Relaxed structures from a DFT study of these cases:
- a Ga dangling bond (backed by three N) with added F near the interface of Si3N4 on GaN(1-100)
- a Ga dangling bond (backed by three N) near the interface of Si3N4 on GaN(1-100)

They can include metastable forms and reference structures, such as a clean host or a free molecule. Learned potentials proposed many of the starting structures, and made any amorphous part.

A periodic cell (FGa80H18N150Si50, charge +1), relaxed in r2SCAN:
299
Lattice="12.7344 0 0 0 10.3688 0 -0.7444 -0.0573 24.4299" pbc="T T T"
Ga 4.683 2.419 0.477
Ga 7.786 2.598 0.477
N 4.558 4.463 0.527
Ga 10.941 2.46 0.559
N 1.412 9.602 0.608
Ga 1.463 2.525 0.693
N 10.826 4.471 0.746
N 1.28 4.569 0.674
N 7.691 4.612 0.701
N 10.835 9.701 0.688
Ga 1.271 7.688 0.942
Ga 4.56 7.738 0.943
Ga 10.821 7.738 0.936
N 4.746 9.681 0.854
Ga 7.717 7.726 0.964
N 7.775 9.663 0.972
Ga 12.529 10.346 1.533
N 3.096 1.9 1.591
N 12.54 1.928 1.562
N 6.255 1.995 1.581
N 9.339 1.958 1.551
Ga 2.945 5.112 1.584
Ga 6.106 5.126 1.713
Ga 12.442 5.144 1.718
N 2.913 7.074 1.741
Ga 3.037 10.322 1.657
Ga 9.353 0.021 1.754
Ga 6.229 0.063 1.801
Ga 9.276 5.143 1.759
N 6.12 7.063 1.818
N 12.396 7.107 1.829
N 9.277 7.083 1.877
N 2.967 4.447 3.368
N 12.501 9.745 3.41
Ga 3.023 2.534 3.452
Ga 12.526 2.54 3.464
Ga 6.174 2.568 3.479
Ga 9.337 2.564 3.468
N 6.135 4.502 3.518
N 12.48 4.486 3.516
N 2.975 9.687 3.475
N 9.303 4.499 3.554
Ga 2.937 7.713 3.596
Ga 6.175 7.783 3.603
Ga 12.427 7.794 3.605
N 6.189 9.738 3.579
N 9.354 9.716 3.558
Ga 9.307 7.753 3.659
N 1.396 1.906 4.377
N 4.593 1.905 4.418
N 7.763 1.936 4.425
N 10.931 1.93 4.407
Ga 1.375 5.139 4.437
N 1.255 7.167 4.433
N 4.617 7.176 4.445
Ga 1.37 10.326 4.389
Ga 10.954 10.355 4.437
Ga 7.768 -0.007 4.487
Ga 10.909 5.14 4.477
Ga 4.524 5.155 4.456
Ga 7.711 5.151 4.478
N 7.725 7.1 4.531
N 10.883 7.093 4.534
Ga 4.557 10.326 4.451
F 2.94 5.875 5.344
N 1.369 9.692 6.239
Ga 1.367 2.52 6.258
Ga 4.585 2.536 6.282
Ga 10.931 2.548 6.277
Ga 7.748 2.561 6.287
N 1.292 4.427 6.314
N 4.622 4.445 6.326
N 7.734 4.505 6.305
N 10.891 4.495 6.309
Ga 1.368 7.722 6.3
Ga 4.528 7.732 6.316
Ga 7.714 7.735 6.348
Ga 10.907 7.725 6.349
N 4.546 9.697 6.283
N 7.753 9.689 6.293
N 10.946 9.683 6.269
N -0.221 1.882 7.213
N 2.972 1.906 7.199
N 6.173 1.906 7.234
N 9.342 1.909 7.211
Ga 2.958 5.14 7.185
Ga 6.147 5.135 7.242
Ga 9.308 5.135 7.235
Ga 12.497 5.111 7.218
N 12.503 7.074 7.231
Ga -0.2 10.309 7.198
Ga 2.948 10.325 7.189
Ga 6.149 10.332 7.177
Ga 9.352 10.326 7.179
N 6.126 7.096 7.257
N 9.303 7.086 7.257
N 2.946 7.15 7.315
Ga 2.978 2.579 9.03
Ga -0.241 7.713 9.046
N -0.185 9.668 9.046
N 2.956 9.726 9.044
N 6.148 9.71 8.999
N 9.343 9.672 8.998
Ga -0.198 2.53 9.053
Ga 9.341 2.544 9.057
Ga 6.161 2.583 9.072
N -0.227 4.479 9.068
N 2.98 4.522 9.072
N 6.151 4.524 9.093
N 9.288 4.491 9.083
Ga 9.282 7.718 9.078
Ga 2.946 7.775 9.088
Ga 6.122 7.754 9.075
Ga 4.563 0.035 9.879
Ga 7.755 10.342 9.874
Ga 10.934 10.286 9.91
N 1.411 1.911 10.005
N 7.759 1.934 10.018
N 10.941 1.869 9.986
N 4.553 1.989 10.024
Ga 1.377 5.13 9.961
Ga 7.707 5.147 10.05
Ga 10.902 5.092 9.959
Ga 4.567 5.168 10.014
N 10.883 7.044 9.954
N 1.34 7.089 9.978
N 4.535 7.12 10.011
Ga 1.391 10.33 10
N 7.691 7.098 10.052
N 10.942 9.591 11.707
N 7.757 9.678 11.658
N 4.61 9.776 11.661
Ga 1.454 2.537 11.832
Ga 10.974 2.464 11.824
N 10.893 4.406 11.775
N 1.401 4.481 11.802
Ga 1.287 7.742 11.759
Ga 10.826 7.651 11.758
Ga 4.483 7.817 11.785
Ga 7.79 2.596 11.861
Ga 4.562 2.675 11.868
N 7.654 4.547 11.926
N 4.604 4.622 11.901
Ga 7.639 7.751 11.885
N 1.428 9.698 11.876
Ga 6.217 0.056 12.529
Ga 9.358 10.163 12.609
N 6.168 1.969 12.667
Ga -0.238 4.978 12.709
N -0.322 6.981 12.662
N 2.847 7.116 12.729
Ga -0.23 10.265 12.749
Ga 3.132 -0.029 12.771
N 9.38 1.739 12.809
N -0.1 1.865 12.762
Ga 9.327 4.954 12.79
Ga 2.938 5.176 12.77
N 9.267 6.943 12.793
N 3.032 1.933 12.987
Ga 6.115 5.286 13.042
N 5.998 7.368 12.957
H 6.157 2.156 13.672
H 11.974 9.916 14.145
Si 2.666 7.998 14.243
N 3.853 9.177 14.177
N 8.924 9.202 14.219
Si -0.313 7.486 14.304
Si 5.453 8.522 14.348
N 9.29 3.891 14.389
N -0.304 4.063 14.358
N 3.156 4.358 14.432
N 6.398 9.938 14.358
Si 9.59 2.205 14.514
Si -0.104 2.399 14.46
Si 9.257 7.524 14.451
Si 2.912 2.667 14.64
N 1.057 8.479 14.645
N 6.019 4.994 15.007
N 10.861 7.658 14.991
N 11.17 1.801 15.147
Si 7.864 10.071 15.222
N 1.401 2.154 15.397
N 0.213 6.338 15.44
Si 4.47 4.423 15.529
N 8.418 6.335 15.52
H 11.184 0.876 15.561
N 8.593 1.237 15.649
N 2.854 7.134 15.699
N 4.28 2.65 15.8
Si -0.379 4.843 15.846
N 5.572 7.576 15.773
Si 9.174 4.691 15.868
Si 6.747 6.295 16.043
H 10.918 7.575 16.003
Si 1.257 7.456 16.106
H 7.312 3.52 16.474
N 10.766 4.86 16.521
N 7.675 9.083 16.579
Si 4.179 7.112 16.696
H 6.719 8.751 16.682
N 2.23 0.11 16.9
N 8.239 3.564 16.898
N 4.255 5.371 16.999
Si 1.619 1.759 17.125
H 1.59 4.871 17.086
N 0.642 4.53 17.22
Si 8.652 1.894 17.321
Si 4.428 2.241 17.46
N 0.798 8.024 17.592
H 9.905 9.78 17.601
N 6.605 6.255 17.913
Si 1.042 9.725 17.86
N 4.789 0.602 18.021
Si 8.531 9.481 17.977
N 12.048 9.955 17.955
N 2.849 2.523 18.128
Si 10.858 5.363 18.122
N 3.841 8.102 18.084
Si 3.435 9.848 18.101
N 5.624 3.293 18.237
N 7.744 0.684 18.328
N 0.238 2.017 18.264
N 10.104 2.127 18.289
Si 5.361 5.094 18.264
N 10.898 7.056 18.306
Si 12.086 8.219 18.489
Si 11.509 1.063 18.705
Si 0.367 3.722 18.7
H 2.321 6.214 18.874
Si 6.203 0.278 19.034
N 9.329 5.145 18.975
N 8.454 8.084 18.97
N 11.579 4.242 19.239
N 2.095 9.858 19.246
Si 6.852 7.509 19.278
Si 9.965 3.539 19.419
Si 9.533 6.853 19.399
Si 3.42 7.012 19.421
N 6.031 9.007 19.407
N 4.743 5.852 19.728
Si 2.764 2.897 19.837
Si 5.811 2.768 19.901
N 1.574 4.185 19.889
H 7.502 4.373 19.901
N -0.143 8.366 20.099
H 5.355 8.941 20.165
N 11.059 0.476 20.371
N 6.017 1.177 20.509
N 4.316 3.265 20.48
Si 1.488 8.946 20.529
N 6.957 3.846 20.588
N 2.825 7.834 20.827
N 9.458 2.85 20.939
H -0.632 3.335 20.905
N 2.149 1.834 21.017
N 9.976 6.9 21.011
N 6.879 7.227 21.001
Si 4.781 4.786 21.124
H 10.676 6.185 21.233
Si 11.874 9.509 21.185
H 6.977 6.268 21.299
H 2.856 1.241 21.439
Si 1.723 4.996 21.435
N -0.611 2.512 21.498
Si 10.608 1.719 21.569
N 0.696 9.805 21.813
Si 8.021 3.242 21.888
N 3.321 5.09 21.911
Si 0.963 2.307 22.152
Si 5.887 1.017 22.306
H 11.527 3.969 22.415
N 1.201 6.396 22.372
Si 9.767 7.84 22.387
Si 6.934 8.282 22.438
Si 2.623 7.512 22.53
N 10.974 9.061 22.538
N 1.111 3.94 22.601
N 8.507 9.054 22.624
N 5.574 4.867 22.686
N 5.733 9.592 22.659
N 8.437 4.618 22.849
N 11.421 4.893 22.825
N 7.117 2.112 22.906
N 2.684 9.208 23.109
N 10.147 1.335 23.196
N 4.423 1.267 23.296
Si 9.83 10.035 23.396
Si 1.204 10.094 23.404
Si 0.29 5.233 23.452
Si 4.065 5.277 23.454
Si 6.99 5.335 23.536
Si 4.191 9.935 23.546
N 1.018 1.406 23.567
Si 9.93 5.17 23.587
N 6.899 7.039 23.638
N 9.857 6.835 23.732
N 3.745 6.921 23.661
H -0.029 6.765 24.107
H 6.985 9.875 24.421

A periodic cell (FGa80H18N150Si50, charge -1), relaxed in r2SCAN:
299
Lattice="12.7344 0 0 0 10.3688 0 -0.7444 -0.0573 24.4299" pbc="T T T"
Ga 4.679 2.424 0.458
Ga 10.94 2.454 0.539
Ga 7.783 2.601 0.462
N 4.56 4.467 0.519
N 1.414 9.603 0.617
Ga 1.463 2.531 0.671
N 1.275 4.575 0.69
N 7.69 4.613 0.7
N 10.835 9.699 0.689
N 10.822 4.468 0.752
Ga 1.273 7.684 0.933
Ga 4.552 7.742 0.946
Ga 10.826 7.734 0.926
N 4.741 9.684 0.858
Ga 7.715 7.723 0.955
N 7.772 9.663 0.973
N 9.337 1.958 1.548
Ga 12.533 10.347 1.522
N 3.094 1.905 1.587
N 12.538 1.929 1.56
N 6.252 2 1.579
Ga 2.945 5.116 1.573
Ga 3.03 10.325 1.646
Ga 9.353 0.021 1.744
Ga 6.101 5.13 1.699
Ga 12.439 5.148 1.712
Ga 6.224 0.068 1.792
Ga 9.273 5.145 1.75
N 2.911 7.077 1.76
N 6.119 7.067 1.823
N 12.393 7.109 1.838
N 9.277 7.086 1.876
Ga 3.022 2.539 3.441
N 2.969 4.453 3.368
N 12.5 9.751 3.412
Ga 12.524 2.544 3.452
Ga 6.173 2.574 3.469
Ga 9.337 2.569 3.457
N 6.133 4.509 3.514
N 12.478 4.491 3.52
N 2.973 9.695 3.476
N 9.302 4.504 3.553
Ga 2.934 7.721 3.597
Ga 6.174 7.788 3.599
Ga 12.426 7.799 3.603
N 6.188 9.745 3.578
N 9.353 9.722 3.557
Ga 9.307 7.757 3.653
Ga 10.954 -0.008 4.433
N 1.394 1.914 4.376
N 4.592 1.913 4.417
N 7.762 1.943 4.423
N 10.929 1.936 4.406
Ga 1.375 5.145 4.432
N 1.252 7.174 4.44
Ga 1.368 10.332 4.386
Ga 4.555 10.333 4.446
Ga 7.767 -0.001 4.482
Ga 10.908 5.145 4.473
Ga 4.523 5.162 4.451
Ga 7.709 5.157 4.473
N 7.725 7.106 4.533
N 10.88 7.099 4.538
N 4.618 7.184 4.451
F 2.939 5.882 5.346
N 1.368 9.7 6.24
Ga 1.366 2.527 6.254
Ga 4.584 2.543 6.278
Ga 7.747 2.568 6.284
Ga 10.93 2.554 6.274
N 1.292 4.434 6.314
N 4.623 4.454 6.326
N 7.734 4.513 6.304
N 10.889 4.501 6.309
Ga 1.367 7.729 6.302
Ga 4.529 7.74 6.317
Ga 7.714 7.742 6.348
Ga 10.905 7.731 6.35
N 4.546 9.706 6.281
N 7.753 9.697 6.291
N 10.944 9.691 6.268
N 2.971 1.915 7.198
N 6.172 1.915 7.232
N 9.341 1.917 7.21
N 12.513 1.889 7.212
Ga 2.958 5.148 7.187
Ga 6.148 5.144 7.244
Ga 9.307 5.143 7.238
Ga 12.496 5.117 7.22
N 12.502 7.081 7.234
Ga -0.201 10.316 7.2
Ga 2.947 10.332 7.19
Ga 6.149 10.34 7.176
Ga 9.351 10.333 7.182
N 6.126 7.105 7.259
N 9.302 7.094 7.26
N 2.946 7.159 7.317
Ga 2.978 2.585 9.033
N -0.186 9.673 9.043
N 2.957 9.733 9.044
N 6.148 9.718 8.994
N 9.341 9.679 8.997
Ga -0.199 2.534 9.057
Ga 6.162 2.592 9.074
Ga 9.341 2.55 9.06
N -0.227 4.483 9.067
N 2.98 4.529 9.071
N 6.152 4.533 9.093
N 9.288 4.498 9.082
Ga -0.242 7.717 9.051
Ga 9.281 7.724 9.086
Ga 2.949 7.781 9.093
Ga 6.125 7.763 9.082
Ga 4.566 0.041 9.884
Ga 7.752 -0.019 9.882
Ga 10.933 10.287 9.918
N 1.411 1.914 10.004
N 7.759 1.943 10.015
N 10.941 1.872 9.986
N 4.553 1.997 10.021
Ga 1.376 5.134 9.967
Ga 10.902 5.095 9.966
Ga 4.568 5.176 10.02
N 10.885 7.047 9.954
N 1.342 7.093 9.976
N 4.537 7.129 10.012
Ga 1.389 10.332 10.006
Ga 7.708 5.157 10.06
N 7.692 7.107 10.055
N 10.944 9.589 11.705
N 7.755 9.688 11.654
N 4.614 9.785 11.659
Ga 1.454 2.532 11.84
Ga 10.97 2.46 11.834
N 10.893 4.402 11.773
N 1.401 4.475 11.801
Ga 10.828 7.648 11.77
Ga 1.288 7.739 11.767
Ga 4.49 7.826 11.797
Ga 7.796 2.601 11.869
Ga 4.564 2.68 11.876
N 4.606 4.626 11.899
N 7.658 4.553 11.926
Ga 7.647 7.765 11.903
N 1.427 9.697 11.873
Ga 6.223 0.058 12.554
Ga 9.356 10.151 12.631
N 6.17 1.978 12.662
Ga -0.239 4.966 12.717
N -0.311 6.966 12.651
N 2.851 7.111 12.721
Ga 3.134 -0.027 12.775
N 9.379 1.74 12.805
N -0.1 1.855 12.762
Ga 9.329 4.966 12.803
Ga 2.939 5.176 12.772
N 9.268 6.95 12.784
Ga -0.234 10.251 12.762
N 3.031 1.936 12.988
N 6.001 7.379 12.956
Ga 6.118 5.305 13.051
H 6.16 2.157 13.669
Si 2.667 7.994 14.24
N 3.837 9.181 14.164
N 8.964 9.213 14.225
H 11.964 9.9 14.153
Si -0.303 7.427 14.314
N 9.295 3.89 14.386
N -0.315 4.047 14.36
N 3.158 4.357 14.429
Si 5.451 8.567 14.369
N 6.366 9.985 14.385
Si 9.578 2.2 14.52
Si -0.108 2.386 14.466
Si 9.277 7.555 14.457
N 1.052 8.458 14.629
Si 2.909 2.669 14.652
N 6.018 5.005 15.003
N 10.879 7.526 14.984
N 11.164 1.785 15.141
Si 7.871 10.055 15.196
N 1.399 2.151 15.403
N 0.285 6.291 15.431
Si 4.472 4.43 15.531
N 8.423 6.334 15.508
H 11.168 0.863 15.562
N 8.576 1.243 15.639
N 2.874 7.152 15.698
N 4.272 2.657 15.809
N 5.571 7.584 15.767
Si 9.177 4.693 15.867
Si -0.361 4.827 15.857
Si 6.76 6.317 16.042
H 10.933 7.305 15.972
Si 1.273 7.446 16.102
H 7.323 3.529 16.466
N 10.776 4.857 16.522
N 7.682 9.06 16.558
Si 4.19 7.121 16.7
H 6.706 8.816 16.7
N 2.228 0.113 16.899
N 8.247 3.574 16.897
N 4.258 5.377 16.995
Si 1.616 1.76 17.145
H 1.588 4.867 17.116
N 0.646 4.507 17.24
Si 8.647 1.897 17.307
Si 4.423 2.244 17.473
N 0.795 8.023 17.578
H 9.903 9.779 17.577
N 6.61 6.261 17.904
Si 1.038 9.725 17.855
N 12.044 9.954 17.941
N 4.785 0.601 18.027
Si 8.531 9.477 17.955
N 2.848 2.521 18.145
Si 10.862 5.352 18.129
N 3.84 8.103 18.088
Si 3.429 9.847 18.105
N 5.622 3.293 18.236
N 7.741 0.678 18.317
N 0.234 2.008 18.276
N 10.102 2.127 18.281
Si 5.368 5.095 18.256
N 10.901 7.047 18.302
Si 12.081 8.219 18.474
Si 11.499 1.054 18.711
Si 0.371 3.71 18.732
H 2.321 6.209 18.867
Si 6.209 0.28 19.032
N 9.332 5.143 18.98
N 8.461 8.086 18.965
N 11.577 4.235 19.246
N 2.086 9.855 19.242
Si 6.86 7.513 19.276
Si 9.964 3.53 19.417
Si 9.536 6.85 19.393
Si 3.413 7.005 19.421
N 6.042 9.01 19.409
N 4.75 5.851 19.711
Si 5.801 2.776 19.906
Si 2.76 2.89 19.868
N 1.572 4.176 19.917
H 7.516 4.357 19.89
N -0.148 8.366 20.082
H 5.333 8.935 20.135
N 11.036 0.451 20.36
N 6.014 1.179 20.509
N 4.318 3.268 20.502
Si 1.482 8.937 20.526
N 6.967 3.841 20.581
N 2.822 7.842 20.821
N 9.452 2.837 20.934
N 2.119 1.821 21.017
H 12.063 3.377 20.971
N 9.981 6.899 21.008
N 6.881 7.221 20.998
Si 4.768 4.801 21.118
H 10.687 6.188 21.222
Si 11.867 9.504 21.172
H 7 6.262 21.288
H 2.792 1.178 21.415
N -0.636 2.53 21.525
Si 1.738 4.987 21.471
Si 10.618 1.71 21.554
N 0.687 9.787 21.809
Si 8.024 3.237 21.881
N 3.34 5.201 21.885
Si 0.947 2.327 22.156
Si 5.882 1.013 22.301
N 1.151 6.401 22.356
Si 9.776 7.835 22.388
Si 6.932 8.27 22.437
H 11.544 3.907 22.479
Si 2.611 7.463 22.515
N 10.975 9.062 22.539
N 8.507 9.043 22.63
N 1.19 3.927 22.66
N 5.577 4.856 22.681
N 5.732 9.586 22.661
N 11.434 4.856 22.849
N 7.115 2.107 22.906
N 8.441 4.61 22.853
N 2.677 9.191 23.111
N 10.137 1.329 23.192
N 4.424 1.256 23.302
Si 0.311 5.209 23.434
Si 4.069 5.294 23.435
Si 9.827 10.03 23.388
Si 1.201 10.083 23.391
Si 6.988 5.338 23.526
Si 4.179 9.921 23.538
N 0.997 1.392 23.563
Si 9.941 5.163 23.583
N 6.895 7.036 23.639
N 9.877 6.827 23.729
N 3.74 6.929 23.681
H 0.01 6.792 24.107
H 6.979 9.87 24.419

A periodic cell (FGa80H18N150Si50, charge +1), relaxed in r2SCAN:
299
Lattice="12.7344 0 0 0 10.3688 0 -0.7444 -0.0573 24.4299" pbc="T T T"
Ga 4.686 2.416 0.469
Ga 10.943 2.445 0.548
Ga 7.788 2.586 0.464
N 4.556 4.463 0.529
N 1.419 9.605 0.606
Ga 1.463 2.523 0.685
N 10.825 4.458 0.739
N 1.292 4.57 0.68
N 7.69 4.603 0.698
N 10.841 9.691 0.691
N 4.741 9.686 0.849
Ga 1.27 7.69 0.924
Ga 4.562 7.744 0.927
Ga 10.826 7.729 0.943
Ga 7.712 7.714 0.977
N 7.772 9.649 0.978
N 9.338 1.945 1.535
Ga 12.535 10.335 1.536
N 3.098 1.924 1.596
N 12.543 1.917 1.553
N 6.258 1.982 1.571
Ga 2.953 5.128 1.581
Ga 9.353 0.009 1.748
Ga 6.107 5.119 1.703
Ga 12.436 5.137 1.696
N 2.915 7.082 1.727
Ga 3.037 10.337 1.653
Ga 6.226 0.046 1.806
Ga 9.277 5.131 1.753
N 6.102 7.055 1.832
N 12.412 7.099 1.837
N 9.278 7.069 1.879
Ga 9.337 2.547 3.45
N 2.976 4.504 3.416
N 12.524 9.714 3.417
Ga 3.021 2.549 3.459
Ga 12.526 2.532 3.453
Ga 6.186 2.56 3.458
N 6.129 4.497 3.512
N 9.304 4.485 3.548
N 12.483 4.483 3.49
N 2.982 9.691 3.469
Ga 2.943 7.733 3.564
Ga 6.127 7.737 3.627
Ga 12.473 7.76 3.62
N 6.171 9.697 3.583
N 9.354 9.7 3.551
Ga 9.31 7.74 3.658
N 1.402 1.917 4.359
N 4.605 1.915 4.39
N 7.762 1.918 4.408
N 10.927 1.912 4.373
Ga 4.529 5.134 4.438
Ga 1.37 5.157 4.362
N 1.353 7.111 4.449
Ga 1.377 10.338 4.393
Ga 4.558 10.335 4.449
Ga 10.959 10.335 4.43
Ga 7.716 5.14 4.472
Ga 10.915 5.124 4.469
N 4.521 7.086 4.483
N 7.71 7.09 4.527
N 10.903 7.079 4.524
Ga 7.764 10.339 4.478
N 1.381 4.555 6.153
N 1.376 9.667 6.223
Ga 4.591 2.539 6.253
Ga 10.922 2.525 6.251
Ga 1.392 2.55 6.267
Ga 7.752 2.553 6.273
N 4.554 4.497 6.271
N 7.723 4.499 6.294
N 10.909 4.481 6.295
Ga 1.364 7.711 6.295
Ga 4.542 7.722 6.317
Ga 7.72 7.731 6.346
Ga 10.905 7.712 6.343
N 4.565 9.665 6.26
N 7.753 9.684 6.287
N 10.936 9.659 6.253
N 3.051 1.847 7.14
N 12.468 1.838 7.143
N 6.174 1.923 7.212
N 9.333 1.907 7.197
Ga -0.204 5.109 7.203
Ga 2.954 5.125 7.214
Ga 6.133 5.138 7.226
Ga 9.316 5.121 7.228
N 2.951 7.088 7.219
N 6.128 7.092 7.249
N 9.303 7.075 7.25
N 12.508 7.074 7.217
Ga -0.204 10.294 7.179
Ga 2.965 10.305 7.166
Ga 6.15 10.34 7.165
Ga 9.356 10.325 7.17
F 1.395 3.309 8.12
Ga -0.172 2.538 9.031
Ga 9.352 2.543 9.049
Ga 2.974 2.575 9.021
Ga -0.246 7.7 9.041
Ga 2.954 7.727 9.042
N -0.183 9.653 9.031
N 2.963 9.679 9.013
N 6.155 9.719 8.984
N 9.344 9.677 8.987
Ga 6.161 2.58 9.064
N 6.16 4.522 9.069
N 9.277 4.489 9.073
N 12.428 4.544 9.092
N 3.075 4.582 9.114
Ga 9.28 7.728 9.07
Ga 6.134 7.768 9.068
Ga 4.556 0.024 9.863
Ga 7.76 -0.02 9.865
Ga 1.379 5.107 9.943
Ga 10.945 10.287 9.899
N 7.764 1.936 10.008
N 10.945 1.866 9.977
N 4.566 1.976 10.018
Ga 7.709 5.144 10.034
Ga 10.866 5.12 9.971
Ga 4.615 5.192 10.036
N 1.35 7.079 9.953
N 4.553 7.14 9.996
N 7.693 7.097 10.043
N 10.867 7.068 9.956
Ga 1.401 10.295 10
N 1.43 1.839 10.073
Ga 1.296 7.721 11.742
N 10.944 9.597 11.704
N 7.76 9.675 11.65
N 4.609 9.775 11.652
Ga 1.46 2.51 11.845
Ga 10.981 2.462 11.811
N 10.884 4.404 11.779
N 1.405 4.464 11.796
Ga 10.826 7.661 11.757
Ga 4.482 7.821 11.774
Ga 7.793 2.594 11.852
Ga 4.566 2.665 11.86
N 7.656 4.546 11.915
N 4.623 4.615 11.91
Ga 7.64 7.747 11.875
N 1.432 9.666 11.882
Ga 6.217 0.054 12.517
Ga 9.36 10.166 12.6
N 6.175 1.964 12.663
Ga -0.236 4.967 12.696
N -0.32 6.974 12.651
N 2.854 7.102 12.72
Ga -0.223 10.261 12.744
N 9.381 1.738 12.807
N -0.104 1.859 12.774
Ga 9.325 4.947 12.789
Ga 2.944 5.159 12.76
N 9.267 6.939 12.791
Ga 3.13 10.331 12.766
N 6 7.361 12.947
N 3.044 1.921 12.999
Ga 6.122 5.277 13.043
H 6.165 2.154 13.667
H 11.977 9.909 14.14
Si 2.67 7.986 14.233
N 3.86 9.162 14.169
N 8.918 9.197 14.216
Si -0.309 7.491 14.287
Si 5.458 8.505 14.337
N 6.409 9.922 14.345
N 9.283 3.887 14.39
N -0.303 4.064 14.356
N 3.161 4.351 14.429
Si 9.253 7.513 14.446
Si 9.591 2.202 14.511
Si -0.105 2.397 14.463
Si 2.917 2.66 14.641
N 1.063 8.474 14.639
N 6.026 4.987 15.009
N 10.861 7.685 14.977
N 11.168 1.804 15.154
Si 7.864 10.07 15.226
N 1.402 2.155 15.4
N 0.194 6.346 15.438
Si 4.474 4.417 15.526
N 8.42 6.333 15.52
H 11.182 0.879 15.568
N 8.595 1.232 15.65
N 2.851 7.122 15.693
N 4.284 2.645 15.801
Si -0.383 4.843 15.843
N 5.574 7.568 15.768
Si 9.172 4.685 15.869
Si 6.748 6.288 16.044
H 10.92 7.657 15.992
Si 1.255 7.454 16.099
H 7.311 3.515 16.477
N 10.763 4.857 16.521
N 7.673 9.081 16.581
Si 4.178 7.106 16.69
H 6.72 8.737 16.677
N 2.231 0.108 16.896
N 8.239 3.559 16.9
N 4.257 5.367 16.996
Si 1.621 1.758 17.123
H 1.589 4.871 17.082
N 0.639 4.536 17.218
Si 8.654 1.89 17.323
Si 4.43 2.237 17.46
N 0.798 8.022 17.586
H 9.903 9.775 17.602
N 6.608 6.251 17.913
Si 1.043 9.723 17.854
N 4.79 0.597 18.02
Si 8.53 9.476 17.98
N 12.049 9.953 17.951
N 2.851 2.52 18.127
Si 10.858 5.362 18.121
N 3.841 8.098 18.077
Si 3.436 9.844 18.096
N 5.626 3.289 18.236
N 7.745 0.679 18.331
N 0.239 2.016 18.263
N 10.105 2.125 18.29
Si 5.363 5.091 18.261
N 10.897 7.055 18.306
Si 12.087 8.216 18.487
Si 11.511 1.06 18.705
Si 0.368 3.722 18.698
H 2.322 6.211 18.869
Si 6.202 0.272 19.034
N 9.33 5.142 18.976
N 8.453 8.079 18.973
N 11.58 4.241 19.238
N 2.096 9.855 19.241
Si 6.851 7.503 19.282
Si 9.968 3.537 19.419
Si 9.534 6.85 19.4
Si 3.421 7.008 19.415
N 6.03 9.001 19.411
N 4.746 5.85 19.724
Si 2.765 2.895 19.835
Si 5.811 2.765 19.9
N 1.575 4.182 19.889
H 7.504 4.367 19.895
N -0.141 8.363 20.096
H 5.351 8.937 20.167
N 11.058 0.468 20.368
N 6.017 1.173 20.508
N 4.318 3.264 20.479
Si 1.49 8.943 20.524
N 6.959 3.843 20.585
N 2.827 7.833 20.821
N 9.461 2.847 20.939
H -0.633 3.334 20.912
N 2.149 1.831 21.013
N 9.978 6.894 21.013
N 6.881 7.221 21.007
Si 4.783 4.786 21.121
H 10.683 6.182 21.229
Si 11.875 9.505 21.182
H 7.001 6.263 21.3
H 2.855 1.234 21.433
Si 1.727 4.992 21.434
N -0.611 2.508 21.502
Si 10.611 1.713 21.565
N 0.698 9.803 21.809
Si 8.024 3.24 21.884
N 3.326 5.1 21.904
Si 0.966 2.307 22.149
Si 5.89 1.013 22.301
H 11.536 3.952 22.427
N 1.197 6.394 22.366
Si 9.774 7.832 22.392
Si 6.936 8.273 22.446
Si 2.624 7.504 22.521
N 10.98 9.056 22.538
N 1.127 3.935 22.606
N 8.511 9.043 22.632
N 5.574 4.857 22.686
N 5.737 9.589 22.661
N 8.438 4.617 22.846
N 11.428 4.88 22.831
N 7.12 2.107 22.901
N 2.687 9.203 23.105
N 10.149 1.325 23.193
N 4.424 1.266 23.29
Si 0.3 5.226 23.445
Si 4.066 5.275 23.447
Si 9.834 10.026 23.396
Si 1.209 10.092 23.398
Si 6.989 5.333 23.535
Si 4.191 9.934 23.538
N 1.029 1.404 23.565
Si 9.934 5.164 23.583
N 6.892 7.034 23.649
N 9.872 6.828 23.738
N 3.747 6.918 23.656
H -0.025 6.77 24.097
H 6.975 9.858 24.425
